Relaxed structures from a DFT study of interstitial Ni at the threading edge (a-type) dislocation in GaN (P63mc)

They can include metastable forms and reference structures, such as a clean host or a free molecule. Learned potentials proposed many of the starting structures, and made any amorphous part.

The defect in the dipole's cell (Ga340N340Ni, charge -1, net moment 1 μB), relaxed in r2SCAN:
681
Lattice="27.1075 0 -0.0001 1.6682 27.6389 -0.0003 0 0 10.3674" pbc="T T T"
Ga 19.433 0.17 0.001
Ga 16.042 0.341 0.002
Ga 26.203 0.353 0.002
Ga 2.508 0.545 0.003
Ga 12.644 0.549 0.002
Ga 5.903 0.705 0.003
Ga 9.261 0.71 0.002
Ga 17.811 2.948 -0.001
Ga 21.122 2.888 -0.001
Ga 24.44 2.935 -0.001
Ga 0.709 3.09 0.001
Ga 14.452 3.11 -0.001
Ga 4.129 3.291 0.001
Ga 11.045 3.321 -0.001
Ga 7.59 3.474 0.002
Ga 24.292 8.406 -0.001
Ga 27.402 8.516 0
Ga 3.332 8.723 0.001
Ga 4.57 17.335 0
Ga 7.646 17.408 0.001
Ga 10.726 17.377 0
Ga 2.959 20.049 0.001
Ga 12.319 20.115 0
Ga 6.071 20.152 0.002
Ga 9.201 20.174 0.001
Ga 24.952 22.47 -0.001
Ga 28.239 22.699 0
Ga 4.376 22.845 0
Ga 7.609 22.915 0.001
Ga 10.832 22.903 0
Ga 22.768 24.991 0.002
Ga 19.298 25.185 0.006
Ga 26.272 25.249 0.004
Ga 2.573 25.45 0.002
Ga 15.889 25.427 -0.001
Ga 5.927 25.595 0.001
Ga 9.239 25.645 0.001
Ga 12.545 25.585 0
N 21.338 19.296 1.848
N 21.16 8.384 1.948
N 24.294 8.406 1.948
N 18.035 8.452 1.948
N 27.408 8.521 1.947
N 14.946 8.6 1.946
N 3.338 8.74 1.941
N 11.933 8.818 1.936
N 6.166 9.149 1.895
N 9.12 9.202 1.887
N 19.647 11.201 1.938
N 22.71 11.164 1.937
N 25.766 11.246 1.938
N 16.616 11.349 1.94
N 1.662 11.459 1.939
N 13.627 11.56 1.938
N 4.593 11.776 1.926
N 10.694 11.836 1.923
N 7.637 11.928 1.919
N 21.19 13.939 1.924
N 24.229 13.956 1.924
N 18.183 14.09 1.93
N 27.213 14.18 1.935
N 15.207 14.318 1.937
N 3.067 14.461 1.935
N 12.23 14.536 1.935
N 6.103 14.629 1.933
N 9.184 14.652 1.933
N 22.73 16.62 1.894
N 19.725 16.793 1.912
N 25.682 16.88 1.926
N 16.774 17.075 1.933
N 1.533 17.174 1.937
N 4.566 17.348 1.94
N 13.777 17.269 1.938
N 7.645 17.418 1.941
N 10.729 17.39 1.94
N 24.135 19.537 1.902
N 18.415 19.821 1.922
N 27.036 19.883 1.929
N 15.391 20 1.938
N 2.971 20.059 1.941
N 12.316 20.123 1.945
N 6.075 20.156 1.946
N 9.201 20.178 1.946
N 20.33 22.632 1.898
N 17.235 22.658 1.945
N 19.435 0.162 1.972
N 22.788 0.153 1.969
N 16.024 0.341 1.965
N 26.204 0.32 1.966
N 2.507 0.512 1.966
N 12.637 0.526 1.966
N 5.902 0.685 1.971
N 9.257 0.693 1.971
N 17.81 2.933 1.965
N 21.124 2.876 1.963
N 24.441 2.914 1.964
N 0.711 3.059 1.964
N 14.443 3.093 1.964
N 4.129 3.257 1.969
N 11.041 3.292 1.969
N 7.588 3.465 1.983
N 19.514 5.632 1.958
N 22.764 5.617 1.958
N 16.25 5.725 1.96
N 26.036 5.683 1.96
N 2.257 5.838 1.964
N 12.934 5.897 1.963
N 5.675 6.111 1.976
N 9.522 6.174 1.974
Ni 21.314 21.119 1.953
N 24.97 22.466 1.951
N 28.239 22.688 1.953
N 4.377 22.834 1.953
N 14.035 22.809 1.951
N 7.608 22.907 1.954
N 10.826 22.897 1.954
N 22.767 24.995 1.981
N 26.277 25.218 1.968
N 19.25 25.252 1.968
N 2.577 25.421 1.961
N 15.872 25.413 1.961
N 5.928 25.574 1.962
N 9.237 25.629 1.963
N 12.539 25.57 1.962
Ga 19.458 2.013 2.593
Ga 22.784 2.006 2.592
Ga 16.09 2.171 2.594
Ga 26.158 2.154 2.595
Ga 2.457 2.345 2.598
Ga 12.703 2.363 2.596
Ga 5.888 2.537 2.601
Ga 9.288 2.549 2.6
Ga 21.135 4.718 2.592
Ga 17.862 4.776 2.592
Ga 24.412 4.756 2.592
Ga 0.627 4.89 2.595
Ga 14.55 4.926 2.592
Ga 4.019 5.087 2.601
Ga 11.165 5.127 2.597
Ga 7.576 5.324 2.637
Ga 19.577 7.473 2.593
Ga 22.734 7.457 2.593
Ga 25.889 7.52 2.594
Ga 16.439 7.564 2.593
Ga 1.905 7.659 2.597
Ga 13.345 7.717 2.594
Ga 4.936 7.872 2.598
Ga 10.346 7.926 2.594
Ga 21.169 10.22 2.59
Ga 24.261 10.242 2.591
Ga 18.091 10.29 2.591
Ga 15.054 10.442 2.591
Ga 27.33 10.358 2.593
Ga 3.232 10.578 2.592
Ga 12.063 10.655 2.588
Ga 6.15 10.943 2.591
Ga 9.147 10.984 2.588
Ga 19.651 13.031 2.585
Ga 22.714 12.991 2.584
Ga 25.775 13.073 2.588
Ga 16.634 13.189 2.587
Ga 1.665 13.298 2.589
Ga 13.652 13.404 2.588
Ga 4.626 13.589 2.592
Ga 10.68 13.644 2.591
Ga 7.649 13.724 2.592
Ga 21.19 15.755 2.571
Ga 24.261 15.765 2.576
Ga 18.182 15.921 2.576
Ga 27.237 16.014 2.587
Ga 15.22 16.164 2.585
Ga 3.093 16.29 2.591
Ga 6.121 16.446 2.593
Ga 12.224 16.362 2.59
Ga 9.182 16.469 2.593
Ga 22.767 18.399 2.556
Ga 19.773 18.615 2.558
Ga 25.67 18.707 2.581
Ga 16.85 18.923 2.577
Ga 1.495 19.011 2.589
Ga 13.824 19.103 2.588
Ga 4.544 19.177 2.592
Ga 7.642 19.245 2.592
Ga 10.747 19.218 2.591
Ga 23.566 21.259 2.625
Ga 18.769 21.648 2.575
Ga 26.682 21.687 2.583
Ga 15.597 21.827 2.579
Ga 2.793 21.881 2.587
Ga 6.01 21.985 2.589
Ga 9.215 22.009 2.59
Ga 12.41 21.954 2.588
Ga 20.926 24.275 2.588
Ga 24.604 24.261 2.593
Ga 17.515 24.475 2.578
Ga 28.035 24.503 2.589
Ga 14.169 24.639 2.587
Ga 4.287 24.662 2.59
Ga 7.593 24.741 2.591
Ga 10.874 24.732 2.59
Ga 22.776 26.878 2.589
Ga 26.201 27.048 2.593
Ga 19.349 27.062 2.588
Ga 2.51 27.248 2.594
Ga 15.958 27.242 2.592
Ga 5.904 27.412 2.594
Ga 12.584 27.411 2.592
Ga 9.249 27.473 2.594
Ga 7.658 8.44 2.719
N 19.58 7.472 4.54
N 22.733 7.458 4.541
N 25.884 7.52 4.539
N 16.449 7.558 4.538
N 1.89 7.653 4.535
N 13.368 7.703 4.533
N 4.907 7.849 4.526
N 10.386 7.897 4.521
N 7.665 8.149 4.514
N 21.168 10.21 4.533
N 24.266 10.231 4.533
N 18.085 10.275 4.533
N 27.339 10.343 4.533
N 15.048 10.421 4.533
N 3.245 10.558 4.53
N 12.057 10.634 4.528
N 6.169 10.898 4.509
N 9.136 10.944 4.504
N 19.641 13.011 4.524
N 22.718 12.975 4.523
N 25.789 13.057 4.526
N 16.619 13.166 4.528
N 1.686 13.275 4.529
N 13.636 13.378 4.53
N 4.646 13.562 4.524
N 10.666 13.62 4.522
N 7.652 13.702 4.519
N 21.183 15.731 4.505
N 24.268 15.754 4.509
N 18.166 15.899 4.514
N 27.254 15.991 4.524
N 15.204 16.137 4.528
N 3.11 16.267 4.529
N 12.211 16.341 4.53
N 6.129 16.43 4.53
N 9.178 16.453 4.53
N 22.741 18.401 4.467
N 19.755 18.599 4.484
N 25.663 18.684 4.509
N 16.846 18.897 4.521
N 1.498 18.991 4.532
N 13.82 19.087 4.534
N 4.548 19.165 4.536
N 7.643 19.236 4.537
N 10.744 19.208 4.537
N 23.569 21.294 4.532
N 18.832 21.61 4.533
N 26.692 21.694 4.542
N 15.619 21.82 4.541
N 2.798 21.885 4.545
N 6.012 21.99 4.546
N 9.217 22.011 4.546
N 12.417 21.953 4.545
N 19.456 2.037 4.559
N 22.787 2.033 4.558
N 16.093 2.195 4.557
N 26.162 2.189 4.556
N 2.46 2.38 4.56
N 12.703 2.391 4.56
N 5.891 2.562 4.569
N 9.287 2.57 4.569
N 21.136 4.733 4.551
N 17.864 4.791 4.551
N 24.412 4.775 4.551
N 0.624 4.915 4.553
N 14.557 4.943 4.552
N 4.017 5.116 4.562
N 11.171 5.151 4.561
N 7.584 5.334 4.595
N 20.96 24.266 4.557
N 24.604 24.316 4.561
N 17.521 24.486 4.551
N 28.036 24.534 4.554
N 4.288 24.685 4.553
N 10.876 24.746 4.552
N 14.172 24.653 4.552
N 7.595 24.757 4.553
N 22.775 26.905 4.567
N 19.36 27.081 4.559
N 26.206 27.09 4.558
N 2.514 27.285 4.556
N 15.96 27.269 4.557
N 5.907 27.44 4.559
N 12.583 27.433 4.559
N 9.25 27.494 4.559
Ga 24.084 19.582 5.134
Ga 24.918 22.457 5.149
Ga 19.435 0.18 5.186
Ga 22.79 0.177 5.185
Ga 16.033 0.357 5.19
Ga 26.203 0.353 5.186
Ga 2.507 0.544 5.186
Ga 12.642 0.55 5.186
Ga 5.903 0.704 5.186
Ga 9.261 0.71 5.186
Ga 21.123 2.891 5.183
Ga 24.442 2.937 5.183
Ga 17.81 2.952 5.183
Ga 0.709 3.089 5.184
Ga 14.449 3.115 5.184
Ga 4.129 3.29 5.185
Ga 11.044 3.321 5.183
Ga 7.59 3.473 5.186
Ga 19.516 5.64 5.181
Ga 22.763 5.627 5.182
Ga 16.256 5.733 5.179
Ga 26.032 5.696 5.18
Ga 2.25 5.853 5.178
Ga 12.944 5.905 5.174
Ga 5.677 6.135 5.174
Ga 9.518 6.204 5.169
Ga 18.038 8.445 5.182
Ga 21.16 8.383 5.182
Ga 24.292 8.404 5.183
Ga 27.404 8.514 5.185
Ga 14.954 8.585 5.182
Ga 3.333 8.722 5.185
Ga 11.946 8.795 5.181
Ga 6.202 9.094 5.165
Ga 9.097 9.148 5.16
Ga 19.644 11.193 5.181
Ga 22.711 11.159 5.181
Ga 25.772 11.239 5.184
Ga 16.611 11.334 5.181
Ga 1.672 11.443 5.182
Ga 13.621 11.539 5.179
Ga 4.615 11.749 5.178
Ga 10.679 11.809 5.177
Ga 7.641 11.904 5.176
Ga 21.188 13.932 5.177
Ga 24.233 13.957 5.181
Ga 18.175 14.078 5.179
Ga 27.226 14.167 5.18
Ga 15.196 14.296 5.178
Ga 3.085 14.441 5.181
Ga 12.218 14.515 5.181
Ga 6.113 14.614 5.182
Ga 9.18 14.637 5.182
Ga 22.724 16.637 5.177
Ga 19.723 16.778 5.176
Ga 25.682 16.878 5.172
Ga 16.769 17.055 5.175
Ga 1.539 17.156 5.18
Ga 13.771 17.25 5.182
Ga 4.571 17.335 5.184
Ga 7.646 17.409 5.184
Ga 10.726 17.378 5.184
Ga 18.433 19.786 5.181
Ga 27.005 19.867 5.178
Ga 15.407 19.981 5.183
Ga 2.959 20.05 5.184
Ga 12.323 20.114 5.185
Ga 6.071 20.153 5.186
Ga 9.202 20.174 5.185
Ga 17.28 22.652 5.192
Ga 28.225 22.696 5.173
Ga 4.372 22.844 5.182
Ga 14.059 22.81 5.183
Ga 7.609 22.915 5.184
Ga 10.835 22.902 5.184
Ga 22.788 25.018 5.196
Ga 19.266 25.249 5.202
Ga 26.269 25.246 5.186
Ga 2.571 25.448 5.185
Ga 15.886 25.428 5.185
Ga 5.927 25.594 5.185
Ga 9.24 25.644 5.185
Ga 12.546 25.584 5.184
Ga 21.314 19.281 5.269
Ga 20.397 22.548 5.265
N 26.205 0.321 7.149
N 2.508 0.513 7.149
N 17.811 2.93 7.148
N 21.123 2.874 7.147
N 24.44 2.913 7.148
N 0.711 3.06 7.148
N 14.446 3.089 7.149
N 19.514 5.632 7.142
N 22.764 5.617 7.142
N 16.251 5.725 7.144
N 26.036 5.683 7.144
N 2.257 5.84 7.148
N 12.936 5.896 7.147
N 21.16 8.386 7.132
N 24.293 8.408 7.132
N 18.036 8.453 7.132
N 27.406 8.524 7.131
N 14.947 8.6 7.13
N 3.338 8.741 7.124
N 11.934 8.817 7.119
N 6.165 9.149 7.078
N 9.12 9.202 7.071
N 19.648 11.206 7.122
N 22.709 11.17 7.122
N 25.763 11.254 7.123
N 16.618 11.352 7.124
N 1.661 11.461 7.123
N 13.627 11.56 7.122
N 4.592 11.776 7.11
N 10.694 11.836 7.106
N 7.636 11.928 7.103
N 21.191 13.951 7.108
N 24.221 13.976 7.112
N 18.186 14.099 7.116
N 27.21 14.183 7.117
N 15.207 14.317 7.12
N 3.066 14.462 7.119
N 12.23 14.536 7.118
N 6.103 14.629 7.117
N 9.183 14.652 7.117
N 22.713 16.674 7.091
N 19.729 16.818 7.099
N 25.676 16.883 7.104
N 16.772 17.074 7.115
N 1.529 17.174 7.121
N 4.564 17.348 7.124
N 13.776 17.268 7.122
N 7.645 17.418 7.125
N 10.729 17.39 7.124
N 21.299 19.533 7.068
N 24.12 19.532 7.053
N 18.398 19.814 7.1
N 27.025 19.882 7.119
N 15.39 19.997 7.122
N 2.968 20.059 7.126
N 12.316 20.122 7.128
N 6.074 20.156 7.13
N 9.201 20.177 7.13
N 20.454 22.473 7.094
N 25.005 22.489 7.108
N 17.265 22.641 7.131
N 28.256 22.695 7.128
N 4.382 22.836 7.136
N 14.046 22.805 7.135
N 7.61 22.907 7.138
N 10.829 22.897 7.137
N 2.58 25.423 7.144
N 15.878 25.405 7.145
N 5.929 25.575 7.145
N 9.238 25.629 7.146
N 12.541 25.568 7.145
N 22.787 0.149 7.155
N 19.436 0.154 7.154
N 16.032 0.33 7.153
N 12.64 0.523 7.15
N 5.903 0.685 7.154
N 9.258 0.693 7.155
N 4.129 3.258 7.153
N 11.042 3.291 7.153
N 7.589 3.465 7.167
N 5.675 6.111 7.16
N 9.522 6.173 7.157
N 22.781 24.977 7.166
N 19.265 25.22 7.158
N 26.282 25.22 7.151
Ga 22.684 18.487 7.741
Ga 19.794 18.67 7.745
Ga 18.858 21.615 7.737
Ga 19.458 2.007 7.777
Ga 22.782 2.003 7.777
Ga 16.094 2.163 7.779
Ga 26.158 2.154 7.778
Ga 2.458 2.346 7.781
Ga 12.705 2.36 7.78
Ga 5.888 2.537 7.784
Ga 9.289 2.549 7.783
Ga 21.134 4.717 7.776
Ga 17.862 4.774 7.776
Ga 24.411 4.755 7.776
Ga 0.627 4.891 7.778
Ga 14.551 4.923 7.776
Ga 4.019 5.088 7.785
Ga 11.166 5.126 7.781
Ga 7.577 5.324 7.821
Ga 19.577 7.474 7.777
Ga 22.733 7.458 7.777
Ga 25.888 7.521 7.778
Ga 16.44 7.564 7.777
Ga 1.904 7.661 7.78
Ga 13.346 7.716 7.778
Ga 4.935 7.873 7.782
Ga 10.346 7.925 7.777
Ga 21.169 10.223 7.775
Ga 24.259 10.245 7.776
Ga 18.092 10.293 7.775
Ga 15.055 10.443 7.775
Ga 27.327 10.361 7.777
Ga 3.231 10.579 7.775
Ga 12.063 10.655 7.772
Ga 6.15 10.943 7.775
Ga 9.147 10.984 7.772
Ga 19.653 13.037 7.77
Ga 22.711 12.998 7.77
Ga 25.768 13.084 7.773
Ga 16.637 13.193 7.771
Ga 1.662 13.299 7.773
Ga 13.653 13.403 7.771
Ga 4.625 13.589 7.776
Ga 10.68 13.644 7.775
Ga 7.648 13.724 7.775
Ga 21.186 15.77 7.761
Ga 24.241 15.794 7.769
Ga 18.189 15.936 7.767
Ga 27.231 16.015 7.77
Ga 15.22 16.162 7.769
Ga 3.09 16.29 7.775
Ga 6.119 16.446 7.777
Ga 12.224 16.362 7.775
Ga 9.181 16.468 7.776
Ga 25.657 18.695 7.767
Ga 16.848 18.92 7.767
Ga 1.491 19.009 7.774
Ga 13.823 19.103 7.773
Ga 4.543 19.176 7.776
Ga 7.642 19.245 7.776
Ga 10.746 19.218 7.775
Ga 26.729 21.696 7.771
Ga 15.617 21.823 7.766
Ga 2.804 21.882 7.771
Ga 6.013 21.985 7.773
Ga 9.217 22.009 7.773
Ga 12.415 21.953 7.771
Ga 20.942 24.171 7.773
Ga 24.613 24.273 7.783
Ga 17.522 24.456 7.768
Ga 28.041 24.508 7.773
Ga 14.172 24.635 7.771
Ga 4.289 24.663 7.773
Ga 7.594 24.741 7.775
Ga 10.876 24.732 7.774
Ga 22.771 26.864 7.777
Ga 19.36 27.036 7.782
Ga 26.203 27.05 7.776
Ga 2.512 27.25 7.777
Ga 15.962 27.235 7.776
Ga 5.904 27.413 7.777
Ga 12.586 27.409 7.776
Ga 9.249 27.472 7.777
Ga 7.658 8.441 7.903
Ga 23.825 21.201 7.854
N 22.687 18.474 9.649
N 19.455 2.03 9.742
N 22.785 2.029 9.742
N 16.097 2.185 9.741
N 26.161 2.189 9.739
N 2.46 2.381 9.743
N 12.704 2.391 9.744
N 21.135 4.731 9.735
N 17.864 4.789 9.735
N 24.411 4.774 9.735
N 0.623 4.916 9.736
N 14.559 4.94 9.736
N 4.016 5.117 9.746
N 11.171 5.151 9.745
N 19.58 7.472 9.724
N 22.733 7.458 9.724
N 25.883 7.521 9.723
N 16.449 7.558 9.722
N 1.889 7.654 9.719
N 13.369 7.702 9.716
N 4.907 7.85 9.71
N 10.386 7.897 9.705
N 7.665 8.149 9.697
N 21.169 10.212 9.717
N 24.264 10.233 9.717
N 18.087 10.277 9.717
N 27.336 10.346 9.717
N 15.05 10.422 9.717
N 3.244 10.558 9.714
N 12.057 10.633 9.711
N 6.168 10.898 9.693
N 9.136 10.944 9.688
N 19.644 13.016 9.707
N 22.715 12.981 9.707
N 25.781 13.067 9.71
N 16.623 13.169 9.712
N 1.684 13.275 9.713
N 13.637 13.378 9.714
N 4.646 13.562 9.707
N 10.666 13.619 9.706
N 7.652 13.702 9.703
N 21.18 15.744 9.69
N 24.246 15.781 9.696
N 18.178 15.911 9.703
N 27.249 15.991 9.708
N 15.205 16.135 9.712
N 3.108 16.267 9.713
N 12.211 16.341 9.714
N 6.128 16.429 9.713
N 9.178 16.452 9.713
N 19.764 18.627 9.666
N 25.658 18.682 9.693
N 16.832 18.891 9.709
N 1.498 18.989 9.714
N 13.814 19.086 9.718
N 4.548 19.164 9.72
N 7.642 19.236 9.721
N 10.742 19.207 9.721
N 23.671 21.287 9.674
N 18.764 21.612 9.689
N 26.717 21.699 9.728
N 15.6 21.822 9.726
N 2.806 21.886 9.728
N 6.014 21.989 9.729
N 9.216 22.011 9.729
N 12.41 21.953 9.728
N 20.972 24.182 9.737
N 24.611 24.314 9.75
N 17.518 24.487 9.738
N 28.041 24.535 9.738
N 4.29 24.685 9.737
N 10.875 24.747 9.736
N 14.17 24.655 9.736
N 7.595 24.757 9.736
N 19.369 27.049 9.747
N 26.207 27.091 9.742
N 2.515 27.286 9.74
N 15.96 27.268 9.74
N 5.908 27.441 9.743
N 12.583 27.434 9.742
N 9.25 27.494 9.743
N 5.891 2.562 9.753
N 9.287 2.571 9.753
N 7.584 5.335 9.778
N 22.772 26.891 9.751
Ga 6.202 9.094 10.349
Ga 9.097 9.148 10.343
Ga 22.696 16.704 10.344
Ga 19.74 16.829 10.348
Ga 21.294 19.608 10.321
Ga 18.423 19.797 10.342
Ga 20.538 22.307 10.333
Ga 22.786 0.171 10.366
Ga 19.516 5.639 10.365
Ga 22.762 5.626 10.365
Ga 16.257 5.732 10.362
Ga 26.031 5.696 10.364
Ga 2.249 5.854 10.361
Ga 12.945 5.904 10.357
Ga 5.677 6.135 10.357
Ga 9.518 6.204 10.353
Ga 18.038 8.446 10.365
Ga 21.16 8.384 10.366
Ga 14.954 8.585 10.366
Ga 11.946 8.794 10.364
Ga 19.645 11.197 10.364
Ga 22.711 11.164 10.365
Ga 25.769 11.245 10.366
Ga 16.613 11.336 10.364
Ga 1.671 11.443 10.366
Ga 13.622 11.538 10.363
Ga 4.614 11.749 10.362
Ga 10.679 11.809 10.361
Ga 7.64 11.904 10.36
Ga 21.188 13.947 10.359
Ga 24.224 13.976 10.36
Ga 18.181 14.088 10.359
Ga 27.224 14.168 10.364
Ga 15.197 14.296 10.362
Ga 3.084 14.441 10.365
Ga 12.218 14.515 10.365
Ga 6.112 14.614 10.365
Ga 9.18 14.636 10.365
Ga 25.678 16.877 10.361
Ga 16.772 17.054 10.358
Ga 1.537 17.156 10.364
Ga 13.772 17.25 10.365
Ga 24.078 19.564 10.357
Ga 27.004 19.867 10.359
Ga 15.4 19.985 10.363
Ga 17.279 22.65 10.352
Ga 14.051 22.811 10.364
